crystal	space group	case	theory	result
Br2 Cl4 S1 Tl2	I4/mmm, no. 139	in the Cs2SCl4Br2 lattice	r²SCAN	electron effective mass 0.63 m_e
K1 Li2 Na1 Rb4 Te4	I-42m, no. 121	-	GGA-PBEsol	VRH shear modulus G 7.54 GPa; aggregate Young's modulus Y (VRH) 19.72 GPa; elastic stiffness constant C11 29.65 GPa; elastic stiffness constant C12 8.19 GPa; elastic stiffness constant C13 13.32 GPa
Cu1 Ga1 O1 Se1	P3m1, no. 156	P = 10 GPa	HSE03	theoretical energy gap 0.7 eV
Ag1 Cu8	I4/mmm, no. 139	-	EAM (force field)	elastic stiffness constant C44 58.74 GPa; Poisson's ratio (Voigt–Reuss–Hill average) 0.375; longitudinal acoustic velocity (polycrystalline average) 4.199 km s⁻¹; isotropic aggregate VS 1.877 km s⁻¹; Debye temperature ΘD from the average sound velocity 270.9 K